Crystal, System, Theory, Remark, Result
amorphous 5:1:3 indium-gallium-zinc oxide, "Zn atom (bonded to 4 O at 1.95 to 2.10 Å), defect-free, quenched sample 6", HSE06 on r2SCAN geometries, such values missed their lab check; a learned potential made the glass, C_Q(⁶⁷Zn) 18.8 MHz
amorphous ternary oxide containing indium and zinc in a mole ratio of 1 to 3, "Zn atom (bonded to 4 O at 1.90 to 2.13 Å), defect-free, quenched sample 5", r2SCAN meta-GGA, such values missed their lab check; a learned potential made the glass, C_Q(⁶⁷Zn) 25.8 MHz; EFG asymmetry parameter η 0.35
amorphous In-Zn oxide (In:Zn = 1:5), "Zn atom (bonded to 4 O; 2.50 Å from the defect) at interstitial H (charge -1; as a hydroxyl; nearest metals Zn at 2.5 Å, Zn at 2.6 Å, Zn at 2.6 Å, Zn at 2.7 Å and In at 2.7 Å)", LAK on r2SCAN geometries, "such values missed their lab check; a learned potential made the glass; it may ionize in a larger cell; metals trap two of the electrons, and in HSE06 such forms are almost never as stable as charge +1; includes a lasting rearrangement of the glass", C_Q(⁶⁷Zn) -5.8 MHz
amorphous In-Ga-Zn oxide (In:Ga:Zn = 2:1:2), "Zn atom (bonded to 4 O; 3.80 Å from the defect) at interstitial H (charge -1; as H on metal; nearest metals Zn at 1.6 Å, In at 1.9 Å, Ga at 3.4 Å, Zn at 3.5 Å and Zn at 3.5 Å)", LAK on r2SCAN geometries, such values missed their lab check; a learned potential made the glass; usually not the lowest form at this charge, C_Q(⁶⁷Zn) 18.6 MHz